Computed values

We ran r2SCAN with HSE06 band edges on a Ga vacancy in luzonite-type In0.25Ga0.75P (growth conditions most conducive to defect formation) (remark: further charges may be stable) and found that its defect formation energy at mid-gap is 2.99 eV. When a neutral Au vacancy in AuRu3Y4 in P4/mmm, No. 123 (Au-rich) is calculated with r²SCAN, the formation energy of the unrelaxed defect is 1.85 eV and the change in total magnetic moment is 0.0 μB.